Crystal  Symmetry  System  Functional  Remark  ε(-/2-) − Ev [eV]  Ec − ε(-/2-) [eV]
monoclinic hafnium oxide  P2₁/c  Ba on the Hf site (Ba_Hf), net spin 1 μB at charge -1 and 0 μB at charge -2  DFT-r2SCAN  one charge is never the lowest (negative U); this method missed its lab check  0.89  3.70